Calculated properties

1. Ge2Sb2S5 (space group P-3m1): r2SCAN+rVV10 magnetic moment 0.0 μB per atom
2. Cs2LiSbBr6 (space group Fm-3m): r2SCAN+rVV10 magnetic moment 0.0 μB per atom
3. La2Au5Sn3 (space group C2/c): r2SCAN meta-GGA magnetic moment 0.0 μB per atom
4. CeSbS (space group P4/nmm): r2SCAN+rVV10 (remark: the magnetic order is undecided) magnetic moment 0.0 μB per atom
5. Ba7Cu16ScO16 (space group I-42m): r2SCANh magnetic moment 0.0 μB per atom
6. LiAlZrO4 (space group Imma): r2SCAN meta-GGA magnetic moment 0.0 μB per atom
7. Zr2AlN (space group P63/mmc): r2SCAN+rVV10 magnetic moment 0.0 μB per atom
8. Ba3CrO6 (space group Cmc21): r2SCAN meta-GGA magnetic moment 0.0 μB per atom
9. CoIr3 (space group I4/mmm): r2SCAN meta-GGA magnetic moment 0.7 μB per atom
10. V2Os3Al (space group P-3m1): r2SCAN meta-GGA (remark: the magnetic order is undecided) magnetic moment 0.1 μB per atom
11. beta-Cu2V2O7 (space group C2/c): r2SCAN+U+rVV10 magnetic moment 0.0 μB per atom
12. Nb8FeRh23 (space group P4/mmm): GGA-PBEsol magnetic moment 0.0 μB per atom
13. ScSi2 (space group Cmcm): r2SCAN meta-GGA magnetic moment 0.0 μB per atom
14. Bi2FeGaO6 (space group P1): r2SCAN meta-GGA magnetic moment 0.0 μB per atom
15. Zn2Si2SbP3 (space group C2): r2SCAN meta-GGA magnetic moment 0.0 μB per atom
16. Pt3B (space group P6322): r2SCAN meta-GGA magnetic moment 0.0 μB per atom
17. LiPd2Tl (space group I4/mmm): r2SCAN meta-GGA magnetic moment 0.0 μB per atom
18. Sr3Cu2O5 (space group Immm): r2SCAN meta-GGA magnetic moment 0.0 μB per atom
19. Sr3Ga3N5 (space group P-1): r2SCAN meta-GGA magnetic moment 0.0 μB per atom
20. Fe4Ga13 (space group C2/m): r2SCAN meta-GGA magnetic moment 0.0 μB per atom
21. fcc Cu: r2SCAN+D4 magnetic moment 0.0 μB per atom
22. Ba2Cu2S3 (space group C2/m): r2SCAN meta-GGA magnetic moment 0.0 μB per atom
23. ScHfN2 (space group R-3m): GGA-PBEsol magnetic moment 0.0 μB per atom
24. Sb17S27 (space group P1): r2SCAN meta-GGA (remark: the magnetic order is undecided) magnetic moment 0.0 μB per atom
25. orthorhombic SmTiO3: r2SCAN+U (remark: 4f moments left out) magnetic moment 0.2 μB per atom
26. V3GeC (space group Cmcm): r2SCAN+rVV10 magnetic moment 0.0 μB per atom
27. Ta3Fe8Ga (space group P3m1): r2SCAN meta-GGA magnetic moment 1.3 μB per atom
28. CaCuSn3 (space group I4mm): r2SCAN meta-GGA magnetic moment 0.0 μB per atom
29. Fe2Nb5VSe20 (space group Pm): r2SCAN+rVV10 (remark: the magnetic order is undecided) magnetic moment 0.0 μB per atom
30. CrN2 (space group P63/mmc): r2SCANh magnetic moment 0.0 μB per atom
31. LiBiGe3Te5 (space group R3m): r2SCAN+rVV10 magnetic moment 0.0 μB per atom
32. Ti3PtC2 (space group P63/mmc): r2SCAN meta-GGA magnetic moment 0.0 μB per atom